DFT results

At the HSE06 hybrid DFT level, YCu3Te3 (R-3) (wavelength: 160) shows a n(160 nm, HSE06) of 1.55 and a birefringence Δn (λ = 160 nm, HSE06 bands) of 0.135.